DFT-PBEsol predicts that D023-Ga₃Zr (structure optimized with r2SCAN) has a ballistic conductance per area (across the (001) plane) of 0.301 ×10¹⁵ S/m², a ballistic conductance per area (across the (100) plane) of 0.468 ×10¹⁵ S/m², a ballistic conductance per area (across the (110) plane) of 0.472 ×10¹⁵ S/m², a ballistic conductance per area (across the (101) plane) of 0.464 ×10¹⁵ S/m² and a ballistic conductance per area (across the (111) plane) of 0.469 ×10¹⁵ S/m².
DFT-PBEsol gives ReBe2 in P63/mmc (remark: not checked against measurements) a ballistic conductance per area (across the (0001) plane) of 0.884 ×10¹⁵ S/m², a ballistic conductance per area (across the (10-10) plane) of 0.710 ×10¹⁵ S/m², a ballistic conductance per area (across the (11-20) plane) of 0.710 ×10¹⁵ S/m², a ballistic conductance per area (across the (10-11) plane) of 0.768 ×10¹⁵ S/m² and a ballistic conductance per area (mean over all planes) of 0.789 ×10¹⁵ S/m².
LAK predicts that TiS in P-6m2 (r2SCAN structure) has a ballistic conductance per area (across the (0001) plane) of 0.0751 ×10¹⁵ S/m², a ballistic conductance per area (across the (10-10) plane) of 0.0784 ×10¹⁵ S/m², a ballistic conductance per area (across the (11-20) plane) of 0.0793 ×10¹⁵ S/m² and a ballistic conductance per area (across the (10-11) plane) of 0.0828 ×10¹⁵ S/m².
DFT-HSE06 predicts that LaRh₃ in P6₃/mmc, no. 194 (structure optimized with r2SCAN) has a ballistic conductance per area (across the (0001) plane) of 0.473 ×10¹⁵ S/m², a ballistic conductance per area (across the (10-10) plane) of 0.544 ×10¹⁵ S/m², a ballistic conductance per area (across the (11-20) plane) of 0.570 ×10¹⁵ S/m² and a ballistic conductance per area (across the (10-11) plane) of 0.553 ×10¹⁵ S/m².